SiH2* → SiH* + H* on the Si-terminated Mo3Si(110) surface by rev-vdW-DF2 (remark: not checked against measurements) → ΔrE for separately adsorbed species 0.23 eV
HF2⁻-mediated Si–O bond scission in the SiO2 model cluster Si(OH)2F-OSiH3 in water, associative pathway, 3 additional explicit waters, etchant concentration 1 mol/L by DLPNO-CCSD(T)/CBS//B3LYP-D4 plus ωB97M-V/SMD solvation (remark: this method missed its lab check) → Gibbs energy change ΔG for forming the prereaction complex from the separated reactants at 25 °C 12.8 kJ/mol, Gibbs energy of activation Δ‡G for TS1 measured from the isolated reactants (formation of the Si-F bond, 25 °C) 32.6 kJ/mol, ΔG(INT) vs. separated reactants (adduct, 25 °C) 6.0 kJ/mol, Gibbs free energy of TS2 (Si–O bond cleavage with H transfer) relative to the separated reactants at 25 °C 41.4 kJ/mol, ΔG(separated reactants → product complex) at 25 °C 11.5 kJ/mol
HfCl on the Hf/N-terminated (100) surface of HfN by rev-vdW-DF2 → net Bader charge of the adsorbate -0.09 e, work function change upon adsorption at one adsorbate per 1.03 nm² 0.36 eV, highest harmonic vibrational frequency of the adsorbate 259 cm⁻¹
bare Si(001) slab with the (2×1) reconstruction, band of the rock of SiH2 bonded to Si (mixed with the wag of SiH2 bonded to Si; one mode per cell) at the reacting site after the step Si2H6(g) → Si2H5* + H* (at the two atoms of one dimer (bare Si and bare Si)), lateral cell size 2.4 nm² by r²SCAN+rVV10 (remark: not checked against measurements; this method's intensities are noisy on Si and Ge, and weak ones by twofold or more; the product may have lower forms) → IIR per cell (E ⊥ surface) 15 km/mol
gas-phase reaction MoO2(NEtMe)2 → MoO2(NEtMe) + NEtMe by a collision-limit estimate on PBE0-D3(BJ) (remark: not checked against measurements) → log10 of the upper limit to the high-pressure-limit rate constant (s⁻¹) at 200 °C -14.5, log10 of the upper limit to the high-pressure-limit rate constant (s⁻¹) at 300 °C -8.4, log10 of the upper limit to the high-pressure-limit rate constant (s⁻¹) at 400 °C -4.2
wurtzite ZnO (P63mc), Cu on Zn's site next to a vacancy of O, charge +2, spin 1/2, about Cs symmetry, nucleus: Zn with 4 O at 1.95 to 1.97 Å, 3.33 Å from the atom with the most spin, mean of 2 alike by HSE06 → zinc-67 nuclear quadrupole coupling constant (NQCC) -4.59 MHz, asymmetry of the EFG tensor 0.78, atomic spin population (Voronoi partitioning) 0.000 electrons, d-orbital spin population in the atom's PAW sphere 0.001 electrons
perovskite SrTiO3 with 1 Ti replaced by Ce in a supercell of 4 formula units, stress-free, space group P1, pseudocubic axes a ≤ b ≤ c by r²SCAN+rVV10 (remark: not checked against measurements; omits the quantum motion that keeps real SrTiO3 non-polar; includes local shifts around the defects) → site-averaged Ti polar displacement δa 0.075 Å, average polar displacement of Ti along b 0.070 Å, average polar shift of Ti in the c direction 0.147 Å
unsupported 8-cation-layer (011) slab cleaved from ferroelectric o-Hf0.5Zr0.5O2 (Pca21), polar axis c, Hf and Zr in alternate planes, with 1 × (3 O replaced by 2 N) on each face per 37 Å² cell by LDA on r²SCAN+rVV10 geometries (remark: not checked against measurements; includes the effect of the field from its faces' net charge; rough, as the bare film leaves this phase) → E_sub per 2 N replacing 3 O (bare film reference, NH3 source, H2O by-product, negative if favorable) 4.991 eV
gas-phase electron-impact dissociative ionization e + SF4Br → SF3Br⁺ + F + 2e by B2GP-PLYP-D3(BJ)//ωB97X-D3(BJ) (remark: not checked against measurements; a species has a lower, rearranged form; the neutral has a lower form) → thermochemical threshold Eth(0 K) 11.09 eV
CsCl-type PdAl, r2SCAN lattice parameters and atomic positions by PBEsol + Boltzmann transport with a constant mean free path (remark: the same calculation in r2SCAN missed its lab check) → apparent carrier concentration from the magnitude of the mean Hall coefficient at 295 K 9.68 ×10²² cm⁻³, Hall mobility per nm of mean free path at 295 K 0.799 cm2/V·s
gaseous RuO3F⁻, triplet, anion of: fluorotrioxoruthenium by ωB97X-D3(BJ) → Ru–O distance (center to ligand) 1.712 Å, Ru–F distance 1.901 Å, F–Ru–O valence angle 103 degrees, angle O-Ru-O 115 degrees
reaction Al(EtCp)Cl* → Al(EtCp)* + Cl* on Al/Ir-terminated IrAl(110) by harmonic transition-state theory on r²SCAN+rVV10//rev-vdW-DF2 (remark: the same calculation in rev-vdW-DF2 missed its lab check on barriers) → lg(k_fwd/s⁻¹) at 200 °C -2.1, lg(k_fwd/s⁻¹) at 300 °C 0.4, lg(k_fwd/s⁻¹) at 400 °C 2.1, log10 of the reverse rate constant in s⁻¹ at 300 °C, per site at unit coverages 6.1